Computed values

Calculations on a neutral Mg vacancy (next to 10 Mg and 2 Zn) in Mg14ZnGa (P-6m2) (48-atom cell) with HISS (remark: doubtful) yield a density of states N(E) averaged over approximately E_F ± 0.4 eV of 0.296 states/eV per atom. Calculations on Sn_Bi in Cu3BiS4 (Pmn21) (substitution level 1/4) with HISS yield a density of states N(E) averaged over approximately E_F ± 0.4 eV of 0.353 states/eV per atom. With OFR2, we obtain for V_Al⁰ (next to 1 Al, 2 As and 4 Sb) in Al2AsSb (Cm) (supercell of 32 atoms) a density of states N(E) averaged over approximately E_F ± 0.4 eV of 0.337 states/eV per atom. Calculations on a neutral Ni vacancy (next to 8 Al, 1 Co and 5 Ni) in Ru2CoNi3Al6 (P4mm) (48-atom cell) with PBEsol yield a density of states N(E) averaged over approximately E_F ± 0.4 eV of 0.461 states/eV per atom. Calculations on Pb_As in LaRhAsO (P4/nmm) (substitution level 1/8) with PBEsol yield a density of states N(E) averaged over approximately E_F ± 0.4 eV of 0.414 states/eV per atom. With PBEsol, we obtain for Cl_O (next to 2 Ru) in K2NiF4-type Sr2RuO4 (dopant: Cl, 5%) a density of states N(E) averaged over approximately E_F ± 0.4 eV of 0.448 states/eV per atom. Calculations on ScAuAl (P-62c) with HSE06 yield a density of states N(E) averaged over approximately E_F ± 0.4 eV of 0.339 states/eV per atom. With MGGAC, we obtain for Mo_Ge in Ni2Ge (P63/mmc) (dopant: Mo, 8.33%) a density of states N(E) averaged over approximately E_F ± 0.4 eV of 0.575 states/eV per atom. With LDA, we obtain for Nb6FeSn2 (P31m) a density of states N(E) averaged over approximately E_F ± 0.4 eV of 0.811 states/eV per atom. Calculations on Sc2RuCo (Fm-3m) with PBEsol yield a density of states N(E) averaged over approximately E_F ± 0.4 eV of 0.808 states/eV per atom. With r2SCAN+SOC, we obtain for YPt2Zn (P4/mmm) a density of states N(E) averaged over approximately E_F ± 0.4 eV of 0.240 states/eV per atom. With HSE06, we obtain for TiCu2 (P63/mmc) a density of states N(E) averaged over approximately E_F ± 0.4 eV of 0.464 states/eV per atom, a spin polarization near the Fermi level of 2.70 % and a maximum local spin moment of 1.502 μ_B.